HSE06 on r²SCAN+rVV10 geometries gives an O vacancy at the 180° domain wall on (100) in polar orthorhombic (Pca2₁) HfO2 (tetragonal order parameter of equal sign on both sides, polar layers in registry, charge q = +1, defect at (0.25, 0.75, 0.25) referred to the nonpolar parent cell, O site (CN 3), 51 Å² of wall per defect) (remark: not checked against measurements; uncorrected for its images' field, which can attract the wall) a size of its energy difference between the two domains of 0.005 eV. PBEsol on r²SCAN+rVV10 geometries gives an O vacancy at the 180° domain wall on (010) in polar orthorhombic (Pca2₁) Hf0.5Zr0.5O2 (with the tetragonal pattern kept and the polar layers in register, cations ordered in planes that alternate along c, at -1% biaxial strain across the polar axis, charge 0, defect at (0.25, 0.75, 0.25) of the non-polar parent's cell, 3-fold O site, one defect per 53 Å² of wall) (remark: not checked against measurements) a size of its energy difference between the two domains of 0.010 eV. LDA on r²SCAN+rVV10 geometries predicts that Fe in place of Ti paired with a vacancy of O at the 180° domain wall on (110) in tetragonal PbTiO3 (with a and b clamped to SrTiO3, charge +1, defect at (0.5, 0.5, 0.5) and (0.5, 0.5, 0) of the non-polar parent's cell, one defect per 91 Å² of wall) (remark: not checked against measurements; uncorrected for its images' field, which can attract the wall) has a size of its energy difference between the two domains of 0.287 eV.